[r2SCAN meta-GGA] V6CoAs (Pm-3, no. 200): net moment = 0.28 μB per atom
[r2SCAN+U+rVV10] Na6Mn3Cl14 (P3, no. 143): net moment = 0.57 μB per atom
[r2SCAN meta-GGA] Cr6CN (P-1, no. 2): net moment = 0.00 μB per atom
[r2SCAN+U+rVV10] KCr2Cl6 (P-31m, no. 162): net moment = 0.78 μB per atom
[r2SCAN+rVV10] TiNb2Te4Se2 (R3m, no. 160): net moment = 0.18 μB per atom
[r2SCAN meta-GGA] Sc2FeZn6 (C2/m): net moment = 0.00 μB per atom
[r2SCAN+U] Cs2UIBr5 (I4mm, no. 107): net moment = 0.22 μB per atom
[r2SCAN meta-GGA] Sc3CoAu (Fmmm): net moment = 0.00 μB per atom
[r2SCAN meta-GGA] PuS (plutonium monosulphide) (R-3m, no. 166): net moment = 0.00 μB per atom
[r2SCAN meta-GGA] Li7MnN4 (P42/nmc, no. 137): net moment = 0.00 μB per atom
[r2SCAN meta-GGA] Fe3Al (triiron aluminide) (R-3m, no. 166): net moment = 1.91 μB per atom [experiment: Fe3Al (Fm-3m): saturation moment per atom = 1.3 μB]
[r2SCAN+rVV10] NaCeSeS (R3m, no. 160): net moment = 0.25 μB per atom
[r2SCAN+U] Mn5SnO8 (C2): net moment = 0.00 μB per atom
[r2SCAN meta-GGA] Na3Pu4O12 (P-1, no. 2): net moment = 0.26 μB per atom
[r2SCAN meta-GGA] Ta5VC6 (C2/m, no. 12): net moment = 0.00 μB per atom
[r2SCAN+rVV10] Ca6PtBi2 (P-62m, no. 189): net moment = 0.08 μB per atom
[r2SCAN meta-GGA] Na2GdF6 (P321, no. 150): net moment = 0.00 μB per atom
[r2SCAN meta-GGA] La5Mg3 (P4/mmm, no. 123): net moment = 0.24 μB per atom
[r2SCAN+U+rVV10] Ni(NO3)2·4H2O (P-1, no. 2): net moment = 0.10 μB per atom
[r2SCAN+U] BaMn2F6 (P-31m, no. 162): net moment = 1.11 μB per atom
[r2SCAN meta-GGA] Mg2Fe12P7 (Pm, no. 6): net moment = 0.01 μB per atom
[r2SCAN meta-GGA] CsPdTc2O8 (C2/m, no. 12): net moment = 0.08 μB per atom
[r2SCAN meta-GGA] ScZr2Ti2 (P4/mbm): net moment = 0.00 μB per atom
[r2SCAN meta-GGA] GaCr3HfSe8 (R3m, no. 160): net moment = 0.00 μB per atom
[r2SCAN meta-GGA] Zr2Co4P3 (P-62m): net moment = 0.06 μB per atom
[r2SCAN+U+rVV10] CrSn3Br2Cl6 (C2/m, no. 12): net moment = 0.00 μB per atom
[r2SCAN+rVV10] CsZnUTe3 (Cmcm): net moment = 0.50 μB per atom
[r2SCAN meta-GGA] Sc3Zn7Ga2 (R-3m): net moment = 0.00 μB per atom
[r2SCAN meta-GGA] Ta3Mn3C (I41md): net moment = 0.32 μB per atom
[r2SCAN+U] Li2BaCoO4 (I-42m, no. 121): net moment = 0.62 μB per atom
[r2SCAN meta-GGA] Cs2AmTe3O12 (R-3m, no. 166): net moment = 0.00 μB per atom
[r2SCAN+U] Rb2GaNp3O12 (C2/m): net moment = 0.00 μB per atom